Computed values

crystal & space group & case & functional & remark & result \\
\hline
scheelite-type yttrium orthovanadate & - & -4.5% uniaxial strain along [001], other dimensions held & DFT (r2SCAN) & - & energy relative to the unstrained cell 19.38 meV/atom; uniaxial stress, positive in tension -11.76 GPa \\
Tl₂Ni₃Se₄ & Fmmm & +3.6% shear strain between [010] and [100] & DFT-PBEsol & doubtful: it relaxed to a cell whose proportions differ from the given one's by over 8% & energy relative to the unstrained cell 1.383 meV/atom; shear stress 0.595 GPa \\
rhombohedral potassium niobate & - & -4.5% biaxial strain in the (11-20) plane, other dimensions held & r²SCAN+D3(BJ) & - & energy relative to the unstrained cell 67.77 meV/atom; mean in-plane stress, positive in tension -22.14 GPa \\
Re3Ir & Pm-3m & +1% biaxial strain in the (001) plane & PET-OMat-S (machine-learned potential) & - & energy relative to the unstrained cell 4.199 meV/atom; mean in-plane stress, positive in tension 4.542 GPa \\
ZrAu₄ & I4/m & -1% biaxial strain in the (001) plane & MACE-MPA-0 (machine-learned potential) & - & energy relative to the unstrained cell 1.249 meV/atom; mean in-plane stress, positive in tension -1.109 GPa \\
HfMoN₂ & P-6m2 & -2.25% biaxial strain in the (10-10) plane & PET-MAD-S 1.6 (machine-learned potential) & - & energy relative to the unstrained cell 15.26 meV/atom; mean in-plane stress, positive in tension -10.38 GPa \\
CrCoPt₆ & P4mm & +2% biaxial strain in the (001) plane, other dimensions held & PET-OMat-S (machine-learned potential) & - & energy relative to the unstrained cell 13.95 meV/atom; mean in-plane stress, positive in tension 7.388 GPa \\
Ba₂CdN₂ & I4/mmm & +1% uniaxial strain along [110], other dimensions held & DFT-PBEsol & - & energy relative to the unstrained cell 0.553 meV/atom; uniaxial stress, positive in tension 0.880 GPa \\